Calculated properties

tetragonal (P42/nmc) ZrO2 with Ca on 3.12% of the cation sites, compensating vacancies on 1.56% of the O sites and uncompensated vacancies on 1.56% of the O sites, stress-free, one quasi-random Zr31CaO62 cell / LDA (remark: the same calculation in r2SCAN+rVV10 missed its lab check) / mean static dielectric constant at fixed strain: 39.4 / smallest eigenvalue of the static ε<sub>r</sub> tensor at zero strain change: 22.2 / intermediate principal static dielectric constant (strain-clamped): 46.2 / largest principal static relative permittivity ε^S: 49.9
titanium-doped Hf<sub>0.5</sub>Zr<sub>0.5</sub>O<sub>2</sub>, monoclinic P21/c polymorph, 6.25% cation-site doping, ε<sub>xx</sub> = ε<sub>yy</sub> = -2% referred to the polar phase's (111) plane, this phase's own lowest-energy orientation, one SQS realization, Hf<sub>15</sub>Zr<sub>15</sub>Ti<sub>2</sub>O<sub>64</sub> / LDA (remark: not checked against measurements; the monoclinic phase is strongly distorted) / mean static dielectric constant at fixed strain: 23.7 / static out-of-plane κ at fixed strain, long axis ≈55° and twofold axis ≈55° from the film normal, normal within its acute angle: 22.1 / one third of the trace of the optical dielectric tensor: 5.25 / smallest eigenvalue of the static ε<sub>r</sub> tensor at zero strain change: 16.7 / intermediate principal static dielectric constant (strain-clamped): 22.1 / largest principal static relative permittivity ε^S: 32.2
Ba-doped, O-deficient tetragonal HfO<sub>2</sub> (P42/nmc) with Ba on 9.38% of cation sites and compensating vacancies on 4.69% of O sites, zero pressure, one Hf<sub>29</sub>Ba<sub>3</sub>O<sub>61</sub> SQS / LDA (remark: the same calculation in r2SCAN+rVV10 missed its lab check; the tetragonal cell is distorted, and is tetragonal only on average) / mean static dielectric constant at fixed strain: 29.4 / smallest eigenvalue of the static ε<sub>r</sub> tensor at zero strain change: 23.6 / intermediate principal static dielectric constant (strain-clamped): 27.5 / largest principal static relative permittivity ε^S: 37.1
silicon-doped HfO<sub>2</sub>, monoclinic P21/c polymorph, 6.25% cation-site doping, ε<sub>xx</sub> = ε<sub>yy</sub> = -1% referred to the polar phase's (001) plane, this phase's own lowest-energy orientation, one SQS realization, Hf<sub>30</sub>Si<sub>2</sub>O<sub>64</sub> / PBEsol (remark: not checked against measurements) / mean static dielectric constant at fixed strain: 18.7 / zero-frequency out-of-plane permittivity, strain-clamped, with the long axis along the film normal and an in-plane twofold axis: 16.8 / one third of the trace of the optical dielectric tensor: 4.87 / smallest eigenvalue of the static ε<sub>r</sub> tensor at zero strain change: 16.2 / intermediate principal static dielectric constant (strain-clamped): 17.5 / largest principal static relative permittivity ε^S: 22.4
Sc,F-codoped t-ZrO<sub>2</sub> (P42/nmc) with 6.25% Sc on the cation sublattice and 3.12% F on the anion sublattice, zero pressure, one Zr<sub>30</sub>Sc<sub>2</sub>O<sub>62</sub>F<sub>2</sub> SQS / PBEsol (remark: the same calculation in r2SCAN+rVV10 missed its lab check) / mean static dielectric constant at fixed strain: 52.3 / smallest eigenvalue of the static ε<sub>r</sub> tensor at zero strain change: 19.9 / intermediate principal static dielectric constant (strain-clamped): 64.1 / largest principal static relative permittivity ε^S: 73.0
monoclinic (P21/c) ZrO2 with Si on 6.25% of the cation sites and Sn on 6.25% of the cation sites, stress-free, one quasi-random Zr28Si2Sn2O64 cell / HSE06 (remark: a more distorted form of the stress-free monoclinic phase is lower) / mean static dielectric constant at fixed strain: 18.7 / smallest eigenvalue of the static ε<sub>r</sub> tensor at zero strain change: 15.8 / intermediate principal static dielectric constant (strain-clamped): 18.9 / largest principal static relative permittivity ε^S: 21.5
polar orthorhombic (Pca21) Hf0.5Zr0.5O2 with Si on 6.25% of the cation sites, (001) film at -3% biaxial strain, one quasi-random Hf15Zr15Si2O64 cell / PBEsol (remark: not checked against measurements) / mean static dielectric constant at fixed strain: 22.5 / clamped out-of-plane dielectric constant of the film (static): 25.3 / one third of the trace of the optical dielectric tensor: 5.27 / static dielectric tensor component ε<sub>11</sub> at fixed strain, with 1 along the long axis a: 19.8 / ε<sub>22</sub>(0), electronic plus ionic, at fixed strain: 22.5 / static relative permittivity ε<sub>r</sub> along the polar c-axis at constant strain: 25.3
polar orthorhombic (Pca21) ZrO2 with Sr on 3.12% of the cation sites and compensating vacancies on 1.56% of the O sites, (111) film at 0% biaxial strain, one quasi-random Zr31SrO63 cell / LDA (remark: not checked against measurements) / mean static dielectric constant at fixed strain: 24.8 / clamped out-of-plane dielectric constant of the film (static): 25.2 / one third of the trace of the optical dielectric tensor: 5.43 / static dielectric tensor component ε<sub>11</sub> at fixed strain, with 1 along the long axis a: 21.4 / ε<sub>22</sub>(0), electronic plus ionic, at fixed strain: 26.2 / static relative permittivity ε<sub>r</sub> along the polar c-axis at constant strain: 26.8
monoclinic (P21/c) Hf0.5Zr0.5O2 with Fe on 6.25% of the cation sites and compensating vacancies on 1.56% of the O sites, stress-free, one quasi-random Hf15Zr15Fe2O63 cell / PBEsol / mean static dielectric constant at fixed strain: 20.0 / smallest eigenvalue of the static ε<sub>r</sub> tensor at zero strain change: 16.9 / intermediate principal static dielectric constant (strain-clamped): 20.7 / largest principal static relative permittivity ε^S: 22.3
magnesium- and antimony-doped TiO<sub>2</sub> anatase (1 Mg and 2 Sb in place of titanium in 8 formula units), lowest-energy configuration found, relaxed to zero stress, space group P2, parent anatase axes with a ≤ b, single domain at 0 K and constant strain / r²SCAN+rVV10 with PBEsol's Born charges and ε∞ (remark: this method missed its lab check) / orientationally averaged static dielectric constant: 25.2 / total (electronic + ionic) dielectric constant along a: 29.6 / static ε<sub>r</sub> along b: 29.6 / ε<sub>c</sub>(0): 16.4
m-HfO<sub>2</sub> (space group P21/c) with substitutional La at 12.5% and Ti at 6.25% of cation sites plus charge-compensating vacancies at 3.12% of O sites, zero pressure, one Hf<sub>26</sub>La<sub>4</sub>Ti<sub>2</sub>O<sub>62</sub> SQS / HSE06 / mean static dielectric constant at fixed strain: 20.3 / smallest eigenvalue of the static ε<sub>r</sub> tensor at zero strain change: 16.8 / intermediate principal static dielectric constant (strain-clamped): 21.6 / largest principal static relative permittivity ε^S: 22.5
monoclinic (P21/c) ZrO2 with Nb on 3.12% of the cation sites and N on 1.56% of the anion sites, stress-free, one quasi-random Zr31NbO63N cell / PBEsol / mean static dielectric constant at fixed strain: 21.1 / smallest eigenvalue of the static ε<sub>r</sub> tensor at zero strain change: 17.0 / intermediate principal static dielectric constant (strain-clamped): 22.3 / largest principal static relative permittivity ε^S: 24.0
monoclinic (P21/c) HfO2 with Ce on 12.5% of the cation sites, clamped to the polar phase's (111) plane at 0% biaxial strain, in its own lowest orientation, one quasi-random Hf28Ce4O64 cell / r2SCAN (remark: not checked against measurements; the monoclinic phase is strongly distorted) / mean static dielectric constant at fixed strain: 33.4 / static out-of-plane κ at fixed strain, long axis ≈55° and twofold axis ≈55° from the film normal, normal within its acute angle: 26.6 / one third of the trace of the optical dielectric tensor: 4.82 / smallest eigenvalue of the static ε<sub>r</sub> tensor at zero strain change: 18.3 / intermediate principal static dielectric constant (strain-clamped): 26.2 / largest principal static relative permittivity ε^S: 55.5
Y-doped, O-deficient tetragonal Hf<sub>0.5</sub>Zr<sub>0.5</sub>O<sub>2</sub> (P42/nmc) with Y on 6.25% of cation sites and compensating vacancies on 1.56% of O sites, ε<sub>xx</sub> = ε<sub>yy</sub> = -1% referred to the polar phase's (001) plane, this phase's own lowest-energy orientation, one SQS realization, Hf<sub>15</sub>Zr<sub>15</sub>Y<sub>2</sub>O<sub>63</sub> / LDA (remark: the same calculation in r2SCAN+rVV10 missed its lab check) / mean static dielectric constant at fixed strain: 38.3 / out-of-plane static permittivity at fixed strain, fourfold axis in plane: 47.3 / smallest eigenvalue of the static ε<sub>r</sub> tensor at zero strain change: 21.6 / intermediate principal static dielectric constant (strain-clamped): 44.7 / largest principal static relative permittivity ε^S: 48.7
a (001) superlattice of rock-salt MgO and BeO, 4 and 2 cation planes in turn, stress-free, space group Pmn21, pseudocubic axes a ≤ b, single domain at 0 K and fixed strain / LDA (remark: not checked against measurements; the rock-salt cell is probably only metastable; r2SCAN+rVV10 misses the rise in permittivity seen in real (Be,Mg)O films) / orientationally averaged static dielectric constant: 10.6 / out-of-plane static dielectric constant: 11.3 / total (electronic + ionic) dielectric constant along a: 10.3 / static ε<sub>r</sub> along b: 10.3 / ε<sub>c</sub>(0): 11.3
polar orthorhombic (Pca21) Hf0.5Zr0.5O2 with Y on 3.12% of the cation sites, Sc on 3.12% of the cation sites and compensating vacancies on 1.56% of the O sites, stress-free, one quasi-random Hf15Zr15YScO63 cell / r²SCAN+rVV10 / mean static dielectric constant at fixed strain: 22.6 / static dielectric tensor component ε<sub>11</sub> at fixed strain, with 1 along the long axis a: 19.8 / ε<sub>22</sub>(0), electronic plus ionic, at fixed strain: 23.9 / static relative permittivity ε<sub>r</sub> along the polar c-axis at constant strain: 24.2
monoclinic (P21/c) Hf0.5Zr0.5O2 with Sb on 6.25% of the cation sites and compensating vacancies on 1.56% of the O sites, stress-free, one quasi-random Hf15Zr15Sb2O63 cell / HSE06 / mean static dielectric constant at fixed strain: 19.0 / smallest eigenvalue of the static ε<sub>r</sub> tensor at zero strain change: 16.6 / intermediate principal static dielectric constant (strain-clamped): 19.6 / largest principal static relative permittivity ε^S: 20.8
perovskite SrTiO3, (001) film clamped to the lattice of SrVO3, space group I4cm, pseudocubic axes a ≤ b, single domain at 0 K and fixed strain / r²SCAN+rVV10 with PBEsol's Born charges and ε∞ (remark: this method missed its lab check; the cell is polar, so this may be a frozen ferroelectric's response; omits the quantum motion that keeps real SrTiO3 non-polar) / orientationally averaged static dielectric constant: 87.3 / static dielectric constant perpendicular to the film: 55.9 / total (electronic + ionic) dielectric constant along a: 103 / static ε<sub>r</sub> along b: 103 / ε<sub>c</sub>(0): 55.9
anatase-type TiO<sub>2</sub> doped with 1 Ti-site Mg and 2 O-site F per 16 formula units, lowest-energy configuration found, relaxed to zero stress, space group C2, parent anatase axes with a ≤ b, single domain at 0 K and constant strain / PBEsol (remark: the same calculation in r2SCAN+rVV10 missed its lab check) / orientationally averaged static dielectric constant: 51.9 / total (electronic + ionic) dielectric constant along a: 65.1 / static ε<sub>r</sub> along b: 65.1 / ε<sub>c</sub>(0): 25.5
polar orthorhombic (Pca21) ZrO<sub>2</sub> with Y on 12.5% of the cation sites and Nb on 12.5% of the cation sites, zero pressure, one Zr<sub>24</sub>Y<sub>4</sub>Nb<sub>4</sub>O<sub>64</sub> SQS / r2SCAN / mean static dielectric constant at fixed strain: 29.1 / static dielectric tensor component ε<sub>11</sub> at fixed strain, with 1 along the long axis a: 23.1 / ε<sub>22</sub>(0), electronic plus ionic, at fixed strain: 31.2 / static relative permittivity ε<sub>r</sub> along the polar c-axis at constant strain: 33.0
monoclinic (P21/c) Hf0.5Zr0.5O2 with C on 6.25% of the cation sites, stress-free, one quasi-random Hf15Zr15C2O64 cell / r²SCAN+rVV10 / mean static dielectric constant at fixed strain: 17.2 / smallest eigenvalue of the static ε<sub>r</sub> tensor at zero strain change: 15.1 / intermediate principal static dielectric constant (strain-clamped): 18.0 / largest principal static relative permittivity ε^S: 18.6
Al-substituted m-phase Hf<sub>0.5</sub>Zr<sub>0.5</sub>O<sub>2</sub> (P21/c) with an Al cation fraction of 6.25% and a compensating O-vacancy fraction of 1.56%, ε<sub>xx</sub> = ε<sub>yy</sub> = -1% referred to the polar phase's (001) plane, this phase's own lowest-energy orientation, one SQS realization, Hf<sub>15</sub>Zr<sub>15</sub>Al<sub>2</sub>O<sub>63</sub> / PBEsol (remark: not checked against measurements) / mean static dielectric constant at fixed strain: 18.7 / zero-frequency out-of-plane permittivity, strain-clamped, with the long axis along the film normal and an in-plane twofold axis: 16.1 / one third of the trace of the optical dielectric tensor: 5.04 / smallest eigenvalue of the static ε<sub>r</sub> tensor at zero strain change: 15.7 / intermediate principal static dielectric constant (strain-clamped): 19.8 / largest principal static relative permittivity ε^S: 20.6
polar o-HfO<sub>2</sub> with 12.5% of the cations replaced by Gd and 3.12% of the O sites left vacant as compensation, (001)-oriented film at -2% biaxial strain, single Hf<sub>28</sub>Gd<sub>4</sub>O<sub>62</sub> special quasirandom structure / PBEsol (remark: not checked against measurements) / mean static dielectric constant at fixed strain: 22.2 / clamped out-of-plane dielectric constant of the film (static): 24.6 / one third of the trace of the optical dielectric tensor: 5.03 / static dielectric tensor component ε<sub>11</sub> at fixed strain, with 1 along the long axis a: 19.6 / ε<sub>22</sub>(0), electronic plus ionic, at fixed strain: 22.3 / static relative permittivity ε<sub>r</sub> along the polar c-axis at constant strain: 24.6
tetragonal (P42/nmc) HfO2 with Zr on 75% of the cation sites, with the dopants filling adjacent cation planes in turn, normal to the polar phase's c axis, stress-free, Zr24Hf8O64 cell / r²SCAN+rVV10 (remark: this method missed its lab check) / mean static dielectric constant at fixed strain: 54.1 / smallest eigenvalue of the static ε<sub>r</sub> tensor at zero strain change: 18.0 / intermediate principal static dielectric constant (strain-clamped): 70.6 / largest principal static relative permittivity ε^S: 73.6
HfO<sub>2</sub> in the tetragonal P42/nmc phase, in-plane lattice fixed to the polar phase's (111) plane at +1% biaxial strain, most stable orientation of this phase / PBEsol (remark: the same calculation in r2SCAN+rVV10 missed its lab check; functionals disagree widely) / mean static dielectric constant at fixed strain: 120.6 / zero-frequency out-of-plane permittivity, strain-clamped, with the fourfold axis roughly 55° from the film normal: 55.5 / smallest eigenvalue of the static ε<sub>r</sub> tensor at zero strain change: 17.6 / intermediate principal static dielectric constant (strain-clamped): 80.0 / largest principal static relative permittivity ε^S: 264.3
polar orthorhombic (Pca21) ZrO2 with N on 3.12% of the anion sites and F on 3.12% of the anion sites, Zr<sub>32</sub>O<sub>60</sub>N<sub>2</sub>F<sub>2</sub> supercell, zero stress / r²SCAN+rVV10 / mean static dielectric constant at fixed strain: 24.5 / static dielectric tensor component ε<sub>11</sub> at fixed strain, with 1 along the long axis a: 21.2 / ε<sub>22</sub>(0), electronic plus ionic, at fixed strain: 25.5 / static relative permittivity ε<sub>r</sub> along the polar c-axis at constant strain: 26.6
polar orthorhombic ZrO<sub>2</sub> (space group Pca2₁), film orientation (011), biaxial strain ε = 0% / LDA (remark: not checked against measurements) / mean static dielectric constant at fixed strain: 24.5 / clamped out-of-plane dielectric constant of the film (static): 26.2 / one third of the trace of the optical dielectric tensor: 5.50 / static dielectric tensor component ε<sub>11</sub> at fixed strain, with 1 along the long axis a: 21.3 / ε<sub>22</sub>(0), electronic plus ionic, at fixed strain: 26.8 / static relative permittivity ε<sub>r</sub> along the polar c-axis at constant strain: 25.5
m-Hf<sub>0.5</sub>Zr<sub>0.5</sub>O<sub>2</sub> (space group P21/c) with substitutional Y at 6.25% and Gd at 6.25% of cation sites plus charge-compensating vacancies at 3.12% of O sites, zero pressure, one Hf<sub>14</sub>Zr<sub>14</sub>Y<sub>2</sub>Gd<sub>2</sub>O<sub>62</sub> SQS / LDA / mean static dielectric constant at fixed strain: 18.1 / smallest eigenvalue of the static ε<sub>r</sub> tensor at zero strain change: 15.6 / intermediate principal static dielectric constant (strain-clamped): 18.6 / largest principal static relative permittivity ε^S: 20.2
rutile phase of TiO<sub>2</sub>, (101) film strained 25% of the way to the lattice of IrO2, space group P21/c, the ideal rutile cell's axes, single domain at 0 K and fixed strain / LDA (remark: the same calculation in r2SCAN+rVV10 missed its lab check; functionals disagree over twofold along one direction; undoped rutile TiO2 comes out much too soft) / orientationally averaged static dielectric constant: 229 / static dielectric constant perpendicular to the film: 286 / total (electronic + ionic) dielectric constant along a: 198 / static ε<sub>r</sub> along b: 177 / ε<sub>c</sub>(0): 313
Mg-substituted m-phase HfO<sub>2</sub> (P21/c) with a Mg cation fraction of 3.12% and a compensating O-vacancy fraction of 1.56%, zero pressure, one Hf<sub>31</sub>MgO<sub>63</sub> SQS / HSE06 / mean static dielectric constant at fixed strain: 16.7 / smallest eigenvalue of the static ε<sub>r</sub> tensor at zero strain change: 14.2 / intermediate principal static dielectric constant (strain-clamped): 17.3 / largest principal static relative permittivity ε^S: 18.6
t-phase Hf<sub>0.5</sub>Zr<sub>0.5</sub>O<sub>2</sub> (space group P42/nmc) with 6.25 cation% La and 6.25 cation% Ta, zero pressure, one Hf<sub>14</sub>Zr<sub>14</sub>La<sub>2</sub>Ta<sub>2</sub>O<sub>64</sub> SQS / PBEsol (remark: the same calculation in r2SCAN+rVV10 missed its lab check) / mean static dielectric constant at fixed strain: 60.3 / smallest eigenvalue of the static ε<sub>r</sub> tensor at zero strain change: 23.7 / intermediate principal static dielectric constant (strain-clamped): 77.9 / largest principal static relative permittivity ε^S: 79.4
TiO<sub>2</sub>:In,Sb (rutile, 2 In_Ti + 2 Sb_Ti in 8 f.u.), lowest arrangement found, stress-free, space group C2/m, the ideal rutile cell's axes a ≤ b, single domain at 0 K and fixed strain / r²SCAN+rVV10 with PBEsol's Born charges and ε∞ (remark: this method missed its lab check; a very soft mode makes the permittivity uncertain along one axis; functionals disagree over twofold along one direction; functionals disagree on whether it's polar; undoped rutile TiO2 comes out much too soft) / orientationally averaged static dielectric constant: 770 / total (electronic + ionic) dielectric constant along a: 24.8 / static ε<sub>r</sub> along b: 24.8 / ε<sub>c</sub>(0): 2270